formula & space group & method & lowest q = 0 optical phonon frequency ν$_{opt}$ (minus sign if imaginary) [1/cm] \\
\hline
NaS$_{3}$ & Imm2, no. 44 & DFT-PBEsol & 95.16 \\